Computed values

Formula; Symmetry; System; Method; Result
RaRu2O6; P-31m, no. 162; kelvin: 600; PBEsol+DMFT on the frontier bands at 600 K, paramagnetic; "E_g from paramagnetic frontier-band DMFT 2.2 eV; paramagnetic-state persistent on-site moment (one Cartesian component) from dynamical mean-field theory on the frontier bands 2.9 μB; instantaneous m_loc along one axis (DMFT, frontier bands) 2.94 μB"
Rb2TcOF4; Cmcm, no. 63; bands: r2scan, kelvin: 600; r2SCAN+DMFT on the frontier bands at 600 K, paramagnetic; "E_g from paramagnetic frontier-band DMFT 4.6 eV; paramagnetic-state persistent on-site moment (one Cartesian component) from dynamical mean-field theory on the frontier bands 3 μB; instantaneous m_loc along one axis (DMFT, frontier bands) 2.97 μB"
Cs2NiF5; P4/mmm, no. 123; bands: r2scan, kelvin: 600; r2SCAN+DMFT on the frontier bands at 600 K, paramagnetic; "E_g from paramagnetic frontier-band DMFT 6.3 eV; paramagnetic-state persistent on-site moment (one Cartesian component) from dynamical mean-field theory on the frontier bands 2.7 μB"
Ba5Mn2O9; Imm2; kelvin: 600; PBEsol+DMFT on the frontier bands at 600 K, paramagnetic; "E_g from paramagnetic frontier-band DMFT 3.7 eV; paramagnetic-state persistent on-site moment (one Cartesian component) from dynamical mean-field theory on the frontier bands 3 μB; instantaneous m_loc along one axis (DMFT, frontier bands) 3 μB"
RbTiF4; P4/mmm, no. 123; kelvin: 600; PBEsol+DMFT on the frontier bands at 600 K, paramagnetic; "E_g from paramagnetic frontier-band DMFT 6.8 eV; paramagnetic-state persistent on-site moment (one Cartesian component) from dynamical mean-field theory on the frontier bands 1 μB; instantaneous m_loc along one axis (DMFT, frontier bands) 1 μB"
LiCuO2; Fd-3m, no. 227; bands: r2scan, kelvin: 600; r2SCAN+DMFT on the frontier bands at 600 K, paramagnetic; "E_g from paramagnetic frontier-band DMFT 2.7 eV; paramagnetic-state persistent on-site moment (one Cartesian component) from dynamical mean-field theory on the frontier bands 2 μB"
Y2Cu2O5; Pnn2, no. 34; bands: r2scan, kelvin: 600; r2SCAN+DMFT on the frontier bands at 600 K, paramagnetic; "E_g from paramagnetic frontier-band DMFT 3.2 eV; paramagnetic-state persistent on-site moment (one Cartesian component) from dynamical mean-field theory on the frontier bands 1 μB; instantaneous m_loc along one axis (DMFT, frontier bands) 1 μB"
Rb3TiCl2F4; P4/mmm, no. 123; kelvin: 600; PBEsol+DMFT on the frontier bands at 600 K, paramagnetic; "E_g from paramagnetic frontier-band DMFT 6.4 eV; paramagnetic-state persistent on-site moment (one Cartesian component) from dynamical mean-field theory on the frontier bands 1 μB; instantaneous m_loc along one axis (DMFT, frontier bands) 1 μB"
Y2TcO4; Cmce; bands: r2scan, kelvin: 600; r2SCAN+DMFT on the frontier bands at 600 K, paramagnetic; "E_g from paramagnetic frontier-band DMFT 1.6 eV; paramagnetic-state persistent on-site moment (one Cartesian component) from dynamical mean-field theory on the frontier bands 2.9 μB"
spinel MgV2O4; -; bands: r2scan, kelvin: 600; r2SCAN+DMFT on the frontier bands at 600 K, paramagnetic; "E_g from paramagnetic frontier-band DMFT 1.7 eV; paramagnetic-state persistent on-site moment (one Cartesian component) from dynamical mean-field theory on the frontier bands 2 μB; instantaneous m_loc along one axis (DMFT, frontier bands) 1.99 μB"
Sr2TcO4; I4/mmm, no. 139; bands: r2scan, kelvin: 600; r2SCAN+DMFT on the frontier bands at 600 K, paramagnetic; "E_g from paramagnetic frontier-band DMFT 1.5 eV; paramagnetic-state persistent on-site moment (one Cartesian component) from dynamical mean-field theory on the frontier bands 2.9 μB; instantaneous m_loc along one axis (DMFT, frontier bands) 2.92 μB"
O3-NaTiO2; -; bands: r2scan, kelvin: 600; r2SCAN+DMFT on the frontier bands at 600 K, paramagnetic; "E_g from paramagnetic frontier-band DMFT 1.2 eV; paramagnetic-state persistent on-site moment (one Cartesian component) from dynamical mean-field theory on the frontier bands 1 μB"